Computed values

* 8H-SiC [P63mc]: diffusion Monte Carlo on cohesion (with LDA's fixed nodes, against r2SCAN) DMC correction to the cohesive energy 0.06 eV atom⁻¹
* strontium aluminum selenide (SrAl2Se4) [Cccm]: diffusion Monte Carlo on cohesion (with LDA's fixed nodes, against r2SCAN) DMC correction to the cohesive energy 0.00 eV atom⁻¹
* RbOH [P21/m]: diffusion Monte Carlo on cohesion (with LDA's fixed nodes, against r2SCAN) DMC correction to the cohesive energy 0.02 eV atom⁻¹
* beta-TeO3: diffusion Monte Carlo on cohesion (with LDA's fixed nodes, against r2SCAN+rVV10) DMC correction to the cohesive energy -0.52 eV atom⁻¹
* LiSi2N3 [Cmc21]: diffusion Monte Carlo on cohesion (with LDA's fixed nodes, against r2SCAN) DMC correction to the cohesive energy 0.08 eV atom⁻¹
* Ca2Sb2O7 [Imma]: diffusion Monte Carlo on cohesion (with LDA's fixed nodes, against r2SCAN) DMC correction to the cohesive energy 0.01 eV atom⁻¹
* BaIBr [Pnma]: diffusion Monte Carlo on cohesion (with LDA's fixed nodes, against r2SCAN+rVV10) DMC correction to the cohesive energy -0.02 eV atom⁻¹
* cesium selenide (CsSe4) [Pbcm]: diffusion Monte Carlo on cohesion (with LDA's fixed nodes, against r2SCAN+rVV10) DMC correction to the cohesive energy -0.18 eV atom⁻¹